We ran r2SCAN + Boltzmann transport on CsCl-type ReTi (remark: this method missed its lab check) and found that its EMFP at 295 K (ρλ product / phonon-limited resistivity) is 9.56 nm and its electronic mean free path at 295 K, weighted by contribution to the current is 10.7 nm. We ran r2SCAN + Boltzmann transport on CsCl-type LuPd in Pm-3m (remark: this method missed its lab check) and found that its EMFP at 295 K (ρλ product / phonon-limited resistivity) is 10.8 nm and its electronic mean free path at 295 K, weighted by contribution to the current is 11.1 nm.